KAg2RhF6 (space group R-3) | DFT-r2SCAN | ρ: 5.051 g/cm^3 | mean nearest-neighbor separation: 2.115 Å | cell parameter a: 6.153 Å | length of lattice vector c: 14.19 Å | ⟨d⟩ from the K site to its 6 NNs: 2.578 Å
CaMg2CdO4 (space group Cmmm), (001)-plane biaxial strain: +1.5% | vdW-DF2 | elastic strain energy: 4.457 meV atom⁻¹ | avg. in-plane stress (+ = tension): 3.667 GPa
ordered MgSe0.5Te0.5 (space group P4/mmm) | LAK | atomic volume: 24.1 A^3/atom
SnGe3SeTe3 (space group Pm), (001)-plane biaxial strain: -1% | r²SCAN+rVV10+SOC | atomic volume: 27.9 A^3/atom
Sn5PbO8 (space group P-1) | rVV10 | directional harmonic mean hole mass ⟨1/m_h*⟩⁻¹: 0.945 m_0 | Hill-averaged shear modulus G_H: 24.93 GPa | E_VRH: 61.12 GPa | Γ-point frequency of the computational cell's topmost phonon branch: 621.3 cm-1 | mixing energy relative to Sn3O4 and Pb3O4 in the P21/c structure: 87.31 meV atom⁻¹ | Poisson's ratio (Hill): 0.226
Au5Ge (space group P-1) | DFT-PBEsol | ρ: 17.05 g/cm^3 | mean nearest-neighbor separation: 2.846 Å | average nearest-neighbor distance around Ge (CN = 12): 2.893 Å
ScHfCu4 (space group P4/mmm) | PET-MAD-S 1.6 (machine-learned potential) | atomic volume: 15.0 A^3/atom
NaMgP (space group R-3m) | DFT-PBEsol (remark: without LO-TO splitting) | highest Γ-point phonon frequency: 322 cm-1
Sn2Ge2SeS2Te (space group Pm) | rVV10 | bulk modulus K: 28 GPa
ZrSHCl (space group R3m), -2.4% uniaxial strain along [1-100] | PET-OMat-S+D3(BJ) (machine-learned potential) (remark: without LO-TO splitting) | highest Γ-point phonon frequency: 1432 cm-1
SrYAgSe3 (space group Cmcm) | DFT-PBEsol | isotropic aggregate V_S: 1.645 km/s | Debye temperature Θ_D from the average sound velocity: 189.5 K
HfNbTi2C4 (space group Cmmm) | DFT-HSE06 | theoretical E_g: 0.00 eV
K2CdSiS3Te (space group Cm) | DFT (LDA) (remark: doubtful: it includes the strain energy of another functional's geometry) | formation energy from the elements: -0.85 eV atom⁻¹
SrCaZr2N4 (space group P4mm) | r²SCAN+D3(BJ)-ATM | directional harmonic mean hole mass ⟨1/m_h*⟩⁻¹: 0.614 m_0
CuHg2ScSe4 (space group I-4) | DFT-PBEsol | atomic volume: 26.0 A^3/atom
Ti4Ta4CrMo (space group P-1), (001)-plane biaxial strain: -1.2% | DFT-r2SCAN (remark: without LO-TO splitting) | highest Γ-point phonon frequency: 260 cm-1